First-principles data

1. wurtzite zinc(II) oxide(10-10) surface, 11.4 Å thick film: PBE calculated band gap 0.90 eV [experiment: bulk ZnO (P63mc): band gap 3.3 eV (298 K)]
2. cubic Bi13O20 [I23], neutral oxygen monovacancy (3-fold site), 33-atom supercell: r2SCAN mean outward shift of the defect site's first shell of neighbours 0.216 Å, largest shift of a host atom 0.286 Å
3. orthorhombic GaAl2As3(100) surface [Imm2], 4.0 Å thick film: HSE06 calculated smallest direct gap 2.712 eV
4. molybdenum ditelluride, antimony incorporated on the tellurium sublattice in a sheet, x_Sb = 4.17%: PBEsol height between the outermost atoms 3.784 Å, mean distance from the doped site to its 3 nearest neighbours 2.764 Å, change in area per atom -0.674 %
5. rhombohedral InGaSeTe [R3m], bismuth incorporated on the tellurium sublattice, substitution level 1/7: PBE+D3(BJ) substitution energy 1.22 eV
6. monoclinic CoNiAl2(100) surface [P21], 13.7 Å thick film: PBEsol mean distance to the nearest neighbour 2.373 Å, distance between the film's outermost nuclei 12.15 Å, shortest distance between two atoms 2.323 Å
7. Al4TeSe2S [P3m1], Zn substituting for Al (site 4 of 4), under +0.75% of biaxial strain in the (0001) plane (on the ordered crystal's own axes), 1 in 16: PBE+D3(BJ) lattice constant a 3.799 Å, lattice constant c 15.86 Å, mean distance from the doped site to its 4 nearest neighbours 2.482 Å, change in volume per atom -2.265 %
8. Cd3InGaSnO8 [Cm]: LDA (remark: doubtful) hole mass (harmonic mean over directions) 1.433 m_e